In adatom on adsorbate-free, siloxane-terminated α-quartz SiO2(0001), single-adatom limit was studied in r²SCAN+rVV10, where its distance to the nearest O atom (at its lowest site) equals 3.05 Å, its height above the clean surface's outermost atom (at its lowest site) equals 2.59 Å, its Bader charge (at its lowest site) equals 0.08 e and its magnitude of its Hirshfeld spin moment (at its lowest site) equals 0.84 μB.
a single Co adatom on bare wurtzite ZnO(10-10) was studied in r²SCAN+rVV10 (remark: functionals disagree on its spin), where its distance to the nearest O atom (at the easiest hop's saddle) equals 2.05 Å, its height above the clean surface's outermost atom (at the easiest hop's saddle) equals 1.05 Å, its Bader charge (at the easiest hop's saddle) equals 0.51 e and its magnitude of its Hirshfeld spin moment (at the easiest hop's saddle) equals 2.57 μB.